Calculated properties

Formula & Case & Theory & Remark & Result \\
\hline
H-covered Si(110) & reaction Si2H6(g) + H* → Si2H5* + H2(g) (exchange with a surface group; the molecule's Si atom gives one of its own H atoms to the leaving group, and takes the surface's) at a surface Si atom, 1.25 nm² cell & r2SCAN+rVV10 & not checked against measurements & E$_a$ (relative to the adsorbed state) 2.11 eV; ΔE$_{TS}$ with reactants at infinite separation as reference 1.89 eV; reverse reaction barrier relative to the adsorbed product state 2.16 eV; overall energy barrier including desorption (largest rise from any state to a later one) 2.11 eV \\
Si$_{0.5}$Ge$_{0.5}$(100)-2×1 with one Cl saturating the dangling bond of each dimer atom & etch step (*Ge)(*Si)GeCl2 + HCl(g) → (*Si)GeCl3 + *GeH (HCl breaking the Ge-Ge back bond; once the site has reacted with 1 HCl), at the Ge that starts bonded to Cl at 2.17, Cl at 2.18, Si at 2.41 and Ge at 2.45 Å, whose 2.45 Å bond breaks, 1.22 nm² cell & r2SCAN+rVV10 & this method missed its lab check on barriers; includes the strain of a crowded layer; one random arrangement of the alloy & forward barrier from the adsorbed state 1.72 eV; saddle-point energy relative to the separated-reactant asymptote 1.54 eV; ΔE‡_rev 1.56 eV; overall energy barrier (largest rise from any state to a later one) 1.72 eV \\
a-HfO$_2$ with an OH site density of 6.7 sites/nm² & reaction O-H* + Ru(cymene)(chd) → O-Ru(cymene)(chd·H)* (Ru(cymene)(chd) = (1,3-cyclohexadiene)(p-cymene)ruthenium), 1.19 nm² cell & HSE06-D3(BJ)//r2SCAN+rVV10 & r2SCAN+rVV10 missed its lab check on barriers; a lower path may exist; one patch of a glass that a learned potential made & activation energy E$_a$ referenced to the adsorbed state 1.32 eV; ΔE‡ relative to the separated reactants -0.44 eV \\
a-SiO$_2$ with an OH site density of 4.1 sites/nm² & reaction O-H* + Mo(C6H6)2 → O-Mo(C6H6)(C6H6·H)*, 1.45 nm² cell & rev-vdW-DF2//r2SCAN+rVV10 & r2SCAN+rVV10 missed its lab check on barriers; a lower path may exist; one patch of a glass that a learned potential made; the slab has a lower form & activation energy E$_a$ referenced to the adsorbed state 0.95 eV \\
clean Mo(110) & reaction C5H7N2* + H2 → IMe + H* at a full inhibitor layer of 1,3-dimethylimidazol-2-ylidene (bound by IMe → C5H7N2* + ½ H2; 2.6 per nm²), 1.54 nm² cell & r2SCAN+rVV10 & this method missed its lab check on layers' densities and losses; a lower path may exist; the saddle may be that of another motion & activation energy E$_a$ referenced to the adsorbed state 0.71 eV; ΔE‡ relative to the separated reactants 0.61 eV; maximum barrier from a local minimum on the reaction path 1.52 eV \\
GaN(0001) with 0.75 ML OH + 0.25 ML H$_2$O on the surface Ga atoms & reaction O-H* + SiMe3(NMe2) → O-SiMe3* + HNMe2 (SiMe3(NMe2) = (dimethylamino)trimethylsilane), 1.05 nm² cell & HSE06-D3(BJ)//r2SCAN+rVV10 & r2SCAN+rVV10 missed its lab check on barriers; the polar slab has an unscreened field; the saddle may be that of another motion; the slab has a lower form & activation energy E$_a$ referenced to the adsorbed state 1.36 eV; ΔE‡ relative to the separated reactants 0.69 eV \\
clean TiN(100) & reaction HBpin → C6H12BO2* + H* (by C-H scission, on the surface's metal atoms; HBpin = pinacolborane), 1.16 nm² cell & rev-vdW-DF2//r2SCAN+rVV10 & r2SCAN+rVV10 missed its lab check on barriers & activation energy E$_a$ referenced to the adsorbed state 2.10 eV; ΔE‡ relative to the separated reactants 0.66 eV \\
β-Si3N4(0001) with 6.0 NH2 and 6.0 NH per nm² & reaction N-AlMe(OiPr)* + NH3 → N-Al(NH2)(OiPr)* + CH4 (co-reactant's ligand exchange; following N-H* + AlMe2(OiPr) → N-AlMe(OiPr)* + CH4; the grafted Al is bonded to one N and two NH2 of the surface), 1.50 nm² cell & r2SCAN+rVV10 & this method missed its lab check on barriers; a lower path may exist & E$_a$ (relative to the adsorbed state) 1.13 eV; ΔE$_{TS}$ with reactants at infinite separation as reference 0.76 eV; backward barrier from an intermediate 1.92 eV; overall energy barrier including desorption (largest rise from any state to a later one) 1.13 eV \\